DFT results

W5S7Se3 (Cm) was studied in PET-OMat-S+D3(BJ) (machine-learned potential), where its B0 equals 58 GPa.
Within LAK, the Mn-Co-Ni compound Mn2Co2Ni5 (C2/m, monoclinic) (remark: doubtful: it includes the strain energy of another functional's geometry) is found to have a ΔHf of -0.10 eV per atom.
Within PBEsol, the (010) surface of Y-Zn-Al compound Y8ZnAl2 (C2/m, monoclinic) (7.6 Å thick layer) is found to have a work function φ of 3.39 eV.
The (11-20) surface of potassium sodium mercury arsenide (K2Na2HgAs2) (R-3m, rhombohedral) (8.0 Å thick layer) was studied in MS0, where its calculated lowest direct band-gap energy E_dir equals 0.763 eV.
Within PBEsol, the (0001) surface of Ta-Ir compound TaIr3 (R-3m, rhombohedral) (11.1 Å thick layer) is found to have a surface energy σ of 2.96 J/m2.
Within PBEsol, the (11-20) surface of Co-Pt-Ni compound CoPt2Ni3 (P3m1, trigonal) (6.6 Å thick layer) is found to have a magnetization M of 0.81 μB per atom.
A silver-for-strontium substitution in strontium copper arsenide (SrCuAs) (I41md, tetragonal) (1 of 10 replaced) was studied in r²SCAN, where its calculated ε(lowest unoccupied) − ε(highest occupied) equals 0.000 eV.
The (110) surface of Ca-Au-Sn compound CaAu3Sn3 (P21/m, monoclinic) (8.0 Å thick layer) was studied in rMS-RPBEl, where its density of states within about 0.2 eV of the Fermi energy equals 0.360 states/eV per atom.
Within r²SCAN, the (100) surface of rubidium silver indium chloride (RbAgInCl6) (C2, monoclinic) (10.4 Å thick layer) is found to have a density of states within about 0.2 eV of the Fermi energy of 0.528 states/eV per atom.
Within rev-vdW-DF2, the Cu-Al compound CuAl8 (I4/mmm, tetragonal) is found to have a density of states within about 0.2 eV of the Fermi energy of 0.318 states/eV per atom.
A film with its surfaces parallel to the (001) planes of Ta-Mo compound TaMo (around 11 Å thick, {110} surface in the parent cubic setting) was studied in WC, where its density of states within about 0.2 eV of the Fermi energy equals 0.757 states/eV per atom.
Within MN15, potassium indium bismuth chloride (K2InBiCl6) (R3, rhombohedral) is found to have a calculated maximum bandgap in the neighbourhood of the Fermi energy of 4.657 eV and a calculated ε(lowest unoccupied) − ε(highest occupied) of 4.657 eV.
Within PBEsol, a neutral Zr vacancy (20-fold site) in ZrCuAl2 (C2/m) (36-atom cell) is found to have a density of states within about 0.4 eV of the Fermi energy of 0.373 states/eV per atom.
Within SevenNet-0 (machine-learned potential), yttrium cobalt silicide (Y2CoSi2) (C2/m, monoclinic) is found to have a ΔHf of -0.80 eV per atom.
The (001) surface of Fe-Zn compound FeZn2 (Cmcm, orthorhombic) (10.5 Å thick layer) was studied in SevenNet-l3i5 (machine-learned potential), where its surface energy σ equals 1.07 J/m2.
Within HSE03, CdZn7S6Te2 (P3m1) is found to have a calculated maximum bandgap in the neighbourhood of the Fermi energy of 0.890 eV and a calculated ε(lowest unoccupied) − ε(highest occupied) of 0.890 eV.
Within HISS, the (101) surface of tetragonal scheelite BiVO4 (I41/a) (14.0 Å film) is found to have a calculated bandgap of 4.13 eV.
Within PBEsol, the (11-20) surface of barium bismuth oxide (BaBi2O6) (P-31m, trigonal) (11.2 Å thick layer) is found to have a surface energy σ of 0.88 J/m2.
BaCuCrTeS2 (P21/m) was studied in MS-PBEl, where its magnetization M equals 0.50 μB per atom.
A neutral indium vacancy in Nb-V-In compound NbV4In (F-43m, cubic) (24-atom simulation cell, with respect to the elemental phases) was studied in rVV10 (remark: doubtful: it includes the strain energy of another functional's geometry), where its E_form equals 3.91 eV.
Within r2SCAN+rVV10, the (001) surface of iron germanide (Fe2Ge) (I4/mmm, tetragonal) (11.6 Å thick layer) is found to have a density of states within about 0.2 eV of the Fermi energy of 0.709 states/eV per atom, a degree of spin polarisation around EF of -45.98 % and a largest atomic spin magnetic moment of 2.753 μB.
A sulfur-for-oxygen substitution in CuBaO6I (P312, trigonal) (with 16.7% sulfur) was studied in HSE06, where its calculated maximum bandgap in the neighbourhood of the Fermi energy equals 1.945 eV, its calculated ε(lowest unoccupied) − ε(highest occupied) equals 1.860 eV, its total magnetization of the cell equals 2 μB and its largest atomic spin magnetic moment equals 0.961 μB.
The (001) surface of yttrium nickel aluminum silicide (Y2NiAl4Si2) (I4/mmm, tetragonal) (9.5 Å thick layer) was studied in HSE06 (remark: doubtful: it includes the strain energy of another functional's geometry), where its surface energy σ equals 1.25 J/m2.
Within r²SCAN, tungsten boride (WB2) (R-3m, rhombohedral) is found to have a lattice constant a of 3.008 Å and a lattice constant c of 20.96 Å.